GGA-PBEsol run on Mg2Ti3 [R-3m] finished: density of states within about 0.2 eV of the Fermi level = 1.285 states/eV per atom, spin polarisation near the Fermi level = -1.33 %, elastic constant C11 = 128.8 GPa, elastic constant C12 = 59.34 GPa, elastic constant C13 = 47.73 GPa, elastic constant C33 = 138.2 GPa
BLYP run on B19 TiPt [Pmma] finished: density of states within about 0.2 eV of the Fermi level = 1.118 states/eV per atom, mean Fermi velocity = 3.137 10⁵ m/s
GGA-PBEsol run on GaMnV [I4mm], +1.5% uniaxial deformation along [001], cell otherwise fixed finished: density of states within about 0.2 eV of the Fermi level = 1.051 states/eV per atom, mean Fermi velocity = 2.077 10⁵ m/s, energy relative to the unstrained cell = 2.389 meV/atom, uniaxial stress, positive in tension = 4.034 GPa
WC run on NiRu2Mo [P-6m2], pressurized to 6 GPa finished: density of states within about 0.2 eV of the Fermi level = 1.288 states/eV per atom, mean Fermi velocity = 3.155 10⁵ m/s
r²SCAN run on L10 NiPd [P4/mmm] finished: density of states within about 0.2 eV of the Fermi level = 1.266 states/eV per atom, mean Fermi velocity = 3.204 10⁵ m/s, spin polarisation near the Fermi level = -79.38 %, largest spin moment on one atom = 0.966 μB
rev-vdW-DF2 run on AgRh3 [Cmmm], cell parameters taken from Pd3Ag finished: density of states within about 0.2 eV of the Fermi level = 1.897 states/eV per atom, mean Fermi velocity = 2.826 10⁵ m/s
GGA-PBEsol run on AlZr2HfC4 [Pmmm] finished: density of states within about 0.2 eV of the Fermi level = 0.388 states/eV per atom, shear modulus (Hill average) = 126.6 GPa, Young's modulus (Hill average) = 318.2 GPa, Poisson's ratio (Hill average) = 0.257, longitudinal speed of sound in a polycrystal = 7.171 km/s, transverse speed of sound in a polycrystal = 4.101 km/s
GGA-PBEsol run on Pd2La2Ge [Immm] finished: density of states within about 0.2 eV of the Fermi level = 0.385 states/eV per atom, shear modulus (Hill average) = 29.99 GPa, Young's modulus (Hill average) = 81.29 GPa, resistivity times mean free path, ρλ (mean over directions) = 31.33 10⁻¹⁶ Ω m², Poisson's ratio (Hill average) = 0.355, longitudinal speed of sound in a polycrystal = 3.954 km/s
LDA (VWN) run on L10 PtV finished: density of states within about 0.2 eV of the Fermi level = 0.718 states/eV per atom, mean Fermi velocity = 4.479 10⁵ m/s
HISS run on CuAg2Mo2 [I4mm], +0.8% [001] uniaxial strain finished: density of states within about 0.2 eV of the Fermi level = 0.557 states/eV per atom, energy relative to the unstrained cell = 0.477 meV/atom, uniaxial stress, positive in tension = 1.094 GPa
r2SCAN+SOC run on GaTaTiC [P-3m1], -1.5% biaxial strain parallel to (0001) finished: density of states within about 0.2 eV of the Fermi level = 0.259 states/eV per atom, energy relative to the unstrained cell = 7.160 meV/atom, mean in-plane stress, positive in tension = -5.783 GPa
GGA-PBEsol run on InCaGe [P3m1] finished: density of states within about 0.2 eV of the Fermi level = 0.346 states/eV per atom, mean Fermi velocity = 6.427 10⁵ m/s, shear modulus (Hill average) = 26.72 GPa, Young's modulus (Hill average) = 66.75 GPa, elastic constant C11 = 105.1 GPa, elastic constant C12 = 33.81 GPa
r2SCAN+rVV10 run on Pt2PdPbO6 [Cmmm] finished: density of states within about 0.2 eV of the Fermi level = 0.292 states/eV per atom
HSE run on NbRh3Ge2 [P4/mmm] finished: density of states within about 0.2 eV of the Fermi level = 0.527 states/eV per atom
SCAN run on HfNbNi [Ima2], on the lattice of TaNbNi finished: density of states within about 0.2 eV of the Fermi level = 0.935 states/eV per atom
GGA-PBEsol run on Nb2MoIr [Fm-3m] finished: density of states within about 0.2 eV of the Fermi level = 0.850 states/eV per atom, mean Fermi velocity = 4.041 10⁵ m/s, shear modulus (Hill average) = 98.81 GPa, Young's modulus (Hill average) = 262.7 GPa, elastic constant C11 = 384.6 GPa, elastic constant C12 = 193.0 GPa